Calculated properties

ωB97M-V without VV10//ωB97X-D3(BJ) gives gaseous OsO2 (name: osmium dioxide) (remark: not checked against measurements) an isotropic static electronic polarizability of 6.55 Å³.
HSE06-D3(BJ)//r2SCAN+rVV10 gives the reaction O-SiH2(NHtBu)* + H → O-SiH(NHtBu)* + H2 (hydrogen abstraction by a radical; following O-H* + SiH2(NHtBu)2 → O-SiH2(NHtBu)* + tBuNH2; the grafted Si is bonded to one O of the surface) on α-cristobalite SiO2(101) surface with 4.9 single silanol groups/nm² (in-plane supercell area of 1.63 nm²) a computed HOMO–LUMO gap of the thin slab before reaction (including surface states) of 6.12 eV, a highest occupied level of the slab relative to the vacuum level before the reaction of -7.12 eV, a lowest unoccupied eigenvalue of the slab prior to the step (E_vac = 0) of -1.00 eV, a computed energy gap of the reacted thin slab including surface states once any gaseous product has left of 2.91 eV, a vacuum-aligned highest occupied eigenvalue of the slab in the final state without any gas-phase product of -5.34 eV and a post-reaction slab LUMO (vs. vacuum, any volatile product removed) of -2.43 eV.
r2SCAN+rVV10//rev-vdW-DF2 predicts that the reaction Ru(EtCp)(dmpd)* + O* → Ru(cyclo[C(CHCH3)CHCHCHCH])(dmpd)* + OH* on Ru(0001) precovered with 7.5 O per nm² (1.59 nm² cell, dmpd: 2,4-dimethylpentadienyl) (remark: the same calculation in rev-vdW-DF2 missed its lab check on clean surfaces' barriers; the barrier may be too high, as the path starts above the reactants' lowest state) has an activation energy relative to the separately adsorbed reactants of 1.68 eV.
harmonic transition-state theory on optB88-vdW//rev-vdW-DF2 predicts that the carbon-depositing step CCCHCHCC* → CCHCHCC* + C* on the (321) face of molybdenum (remark: the same calculation in rev-vdW-DF2 missed its lab check on barriers) has a log10 of the forward rate constant in s⁻¹ at 200 °C of 2.7, a log10 of the forward rate constant in s⁻¹ at 300 °C of 4.5, a log10 of the forward rate constant in s⁻¹ at 400 °C of 5.7 and a log₁₀(k_−1/s⁻¹), reverse step, per site with θ = 1 for each reacting adsorbate, T = 300 °C of 2.1.
LAK on r2SCAN geometries gives a Ga atom (neighbours O at 1.80, 1.80, 1.85 and 1.91 Å; nearest metal Zn at 2.98 Å; 2.42 Å from the defect) at interstitial H (charge +1; as a hydroxyl; nearest metals Ga at 2.4 Å, Zn at 2.5 Å, Ga at 3.2 Å, In at 3.3 Å and In at 3.6 Å) in amorphous In-Ga-Zn oxide (In:Ga:Zn = 1:1:2) (remark: such values missed their lab check; a learned potential made the glass; the sign means little, as η is near 1) a ⁷¹Ga QCC (C_Q) of 15.9 MHz and an EFG tensor asymmetry of 0.98.
r²SCAN gives an In atom (bonded to 6 O; 3.89 Å from the defect) at an O vacancy holding two H (charge 0; as two H on metals; the missing O was bonded to 1 In and 2 Ga; nearest metals Ga at 2.0 Å, Ga at 2.0 Å, In at 2.4 Å, Zn at 2.9 Å and Zn at 3.0 Å) in amorphous InGaZnO4 (a-InGaZnO4) (remark: such values missed their lab check, which had only other elements; a learned potential made the glass) a ¹¹⁵In quadrupole coupling C_Q (eQV_zz/h) of -142 MHz and an EFG tensor asymmetry of 0.87.
r2SCAN+rVV10 predicts that a surface Ge atom (bonded to H, 2 Ge and Si; 1.5 Å below the surface's top heavy atom) of Si0.5Ge0.5(100) with every Si–Ge dimer saturated by OH (on Si) and H (on Ge), adjacent dimers in a row oppositely oriented (remark: one random arrangement of the alloy) has a d(Ge–H) of 1.54 Å, a minimum Ge–Ge bond length of 2.44 Å, a longest Ge–Ge bond length of 2.45 Å and a d(Ge–Si) of 2.46 Å.
ωB97X-D3(BJ) predicts that gaseous Mo(CF3)F5⁺ (doublet, rearranged, cation of: pentafluoro(trifluoromethyl)molybdenum) has a zero-point energy correction of 0.749 eV.
r²SCAN predicts that substitutional Mn on the Si site in beta-Si3N4 (defect charge -2, spin magnetic moment 5 μ_B) has an on-site force constant of Mn along the softest direction of 14.5 eV/Å², a middle eigenvalue of the on-site force-constant matrix of Mn of 16.4 eV/Å² and an on-site IFC of Mn (stiffest axis) of 20.0 eV/Å².
B2GP-PLYP-D3(BJ)//ωB97X-D3(BJ) gives cleavage of the CF2BrCF2–Br bond in gas-phase CF2BrCF2Br (parent molecule: 1,2-dibromotetrafluoroethane) (remark: not checked against measurements) a dissociation energy at 0 K of 2.75 eV.
GGA-PBEsol gives alpha-AuSe (r2SCAN-optimized geometry with lattice parameters b < c < a) (remark: without dispersion, so weakly bound layers or chains may lie too far apart) a resistivity times electron mean free path (same λ for all states, from the directional mean of the conductivity) of 90.2 ×10⁻¹⁶ Ω m².
r2SCAN+rVV10 gives InMe3 adsorbed on hydroxylated monoclinic HfO2(-111), with 2.3 terminal OH, 2.3 bridging OH and 2.3 H2O per nm² (molecularly adsorbed at 0.76 per nm²) (remark: a bond of the surface opens) a Bader net charge on the adsorbed molecule or its fragments of -0.05 e and a ΔE_vac on adsorption of 0.05 eV.
RPBE on rescaled r2SCAN geometries predicts that interstitial P in Ir (Fm-3m) (most stable site, P next to 6 Ir, P taken from PH3 with release of H2) (remark: not checked against measurements; the small cell strains the interstitial, raising its energy) has a solution energy E_sol excluding zero-point energy of 3.16 eV and a ZPE-corrected solution energy (ZPE from r2SCAN) of 3.03 eV.
r²SCAN gives slip by 1/6[11-2] on the (111) plane in cubic ZnTe (zinc telluride) (F-43m) (glide set, ε_⊥ = −3% (tension positive), work against the corresponding fixed normal stress included) (remark: not checked against measurements) a γ_us (normal relaxation only) of 712 mJ/m², a fractional slip displacement at the energy maximum, relaxed only along the plane normal of 0.5, a peak restoring shear stress from the GSFE curve, normal-only relaxation of 9.61 GPa and a γ-surface energy at the full slip vector, atoms relaxed only perpendicular to the slip plane of 35.4 mJ/m².
HSE06 ΔSCF on r2SCAN+rVV10 geometries gives an O atom (in ClMoO2; bonded to Mo, and to Zr of the surface) of the adsorbed product of the step O-H* + MoO2Cl2 → O-MoO2Cl* + HCl on hydroxylated monoclinic ZrO2(001), with 7.5 bridging OH per nm² (coverage 0.93 per nm²) (remark: its lab check passed, but had no case like this; the product may have lower forms) an O 1s BE (vs. E_vac of the adsorbate-free surface, one-point calibration to experiment) of 535.94 eV and an O 1s relative binding energy (substrate line set to zero) of 0.89 eV.
HSE predicts that a trivalent silicon defect (bonded to two Si and one O) capped with F near the (001) Si/HfO2 interface (top interface HfO2/Si(001), no. 1, 0.5 Å on the Si side) (remark: one site in one model) has an integrated spin density in charge state 0 of 0.00 Bohr magnetons, a shortest bond distance from the F atom, to a neighbouring Si, charge state 0 of 1.604 Å and an IAO-based partial atomic charge on F at total charge 0 of -0.53 e.
r2SCAN + spin-orbit coupling predicts that cubic SrPtSi (strontium platinum silicide) (P213) (r2SCAN lattice parameters and atomic positions) has an average Fermi velocity of 5.85 ×10⁵ m/s.
PBEsol + spin-orbit coupling + Landauer transport gives the Σ17 (334)[1-10] symmetric tilt grain boundary in CsCl-type IrAl (remark: the same calculation in r2SCAN missed its lab check on pure metals' clean boundaries; may not be converged) an AR of 9.48 fΩ m², an average reflection probability R of 74.4 % and a Landauer–Büttiker conductance per unit area of 0.07850 ×10¹⁵ S/m².
RPBE//rev-vdW-DF2 gives Mo(cyclo[CCHCHCHCHCH]) adsorbed on Si-terminated Mo3Si(110) (remark: the same calculation in rev-vdW-DF2 missed its lab check) a ΔE_f (vs. Mo(s), CH4(g), H2(g)) of 7.54 eV.
HSE06 on r2SCAN+rVV10 geometries predicts that Sr-doped m-HfO2 (P21/c), 9.38 cat% Sr, with 4.69% compensating O vacancies (zero stress, one Hf29Sr3O61 special quasirandom structure (SQS)) (remark: not checked against measurements) has a computed E_g (counting any defect levels) of 5.22 eV.
B2GP-PLYP-D3(BJ)//ωB97X-D3(BJ) gives the gas-phase dissociative electron attachment e⁻ + Ti(SiH3)(OMe)3 → Ti(SiH3)(OMe)2⁻ + OCH3 (remark: not checked against measurements) a thermodynamic threshold (T = 0 K) of 3.82 eV.
ωB97M-V//r2SCAN+rVV10 gives the reaction Zn* + 2 F* + 2 Si(CH3)3(OCH3)(g) → Zn vacancy + Zn(OCH3)2(g) + 2 SiF(CH3)3(g) at a top Zn atom (originally bonded to 5 F) on ZnF2(110) facet (surface area of 1.65 nm² per cell) (remark: r2SCAN+rVV10 missed its lab check on which materials etch) an overall reaction energy per atom removed of 3.64 eV.
DD-r2SCAN predicts that substitutional Ir on the Al site in corundum (Al2O3) (lowest-energy configuration for each charge state) (remark: the supercell may bias an open shell's anisotropy; not checked against measurements) has a change in formation energy per unit tensile biaxial strain in the (001) plane for charge state +2 with the Fermi level at the valence band maximum of -38 meV/%, a dE_f/dε for uniaxial stress ∥ [100] (ε > 0 in tension, q = +2, E_F = E_VBM, min. over orientations) of -29 meV/% and a maximum strain derivative of the defect formation energy over orientations, uniaxial tension along [100], charge state +2, Fermi level at the VBM of 11 meV/%.
r2SCAN-D4//ωB97X-D3(BJ) predicts that the gas-phase ion-pair formation e⁻ + HfCp2(OMe)2 → HfCp2(OMe)⁺ + OCH3⁻ + e⁻ (remark: not checked against measurements) has a thermodynamic threshold (T = 0 K) of 8.24 eV.
HSE06 on r2SCAN+rVV10 geometries gives monoclinic (P21/c) HfO2 with Ta on 6.25% of cation sites and N on 3.12% of anion sites (zero stress, one Hf30Ta2O62N2 special quasirandom structure (SQS)) (remark: not checked against measurements) a ΔE vs. Pca2_1 of -78.2 meV per formula unit.
ωB97M-V/SMD//B3LYP-D4 with no outer waters gives the aqueous conversion of [Fe(C2H6NO)(H2O)4]²⁺ (octahedral, sextet, ligand bound by 1 alcohol O and 1 amine N) to [Fe(C2H7NO)(OH)(H2O)3]²⁺ (octahedral, sextet, ligand bound by 1 alcohol OH and 1 amine N, protonated at coordinated alcohol O) (balanced by liquid water; ligand, in any protonation state: ethanolamine) (remark: not checked against measurements) a ΔG° at 25 °C of 0.0 kJ/mol.
RPBE//rev-vdW-DF2 predicts that the reaction Al(CH3)(Cp)* → Al(Cp)* + CH3* on Al/Co-terminated CoAl(110) (remark: this method puts whole depositions too far uphill) has a reaction energy with each species adsorbed separately of -0.19 eV.
ωB97M-V//ωB97X-D3(BJ) gives the gas-phase dissociation C2F5CN⁻ (much stretched) → CF3CFCN⁻ + F (parent molecule: pentafluoropropionitrile) (remark: not checked against measurements) a 0 K dissociation energy of 2.30 eV.
r2SCAN+rVV10 predicts that Co(CO)3(NO) adsorbed on the clean NiAl(110) surface (molecularly adsorbed at 1.08 per nm²) has a slab deformation energy of 0.54 eV, an adsorbate strain energy (distortion/interaction analysis) of 3.91 eV, an interaction energy (E_int) of the distorted fragments, adsorbate and surface of -6.86 eV and a dispersion component of the adsorption energy from the nonlocal correlation functional of -0.57 eV.
HSE06 ΔSCF on r2SCAN geometries predicts that a tungsten divacancy (Vac_W–Vac_W) in 2H-WSe2 (2H polytype, at the measured lattice, charge 0, atom: Se with 2 W at 2.47 to 2.54 Å, 2.5 Å from the defect) (remark: such values missed their lab check, which had only other elements) has a Se 3d binding energy shift with respect to the pristine bulk of -1.08 eV.
a collision-limit estimate on ωB97M(2)//PBE0-D3(BJ) with Lindemann falloff gives the gas-phase reaction MoOI3 → MoOI2 + I (remark: not checked against measurements) a log10 of an upper bound on the rate constant in s⁻¹ at 300 °C, in 100 Pa of N2 of -5.0.
CCSD(T)//ωB97X-D3(BJ) predicts that the electron-induced loss of a singly charged oxygen cation from gas-phase TeO2 leaving neutral TeO and 2 free electrons (remark: not checked against measurements) has a thermodynamic threshold (T = 0 K) of 17.41 eV.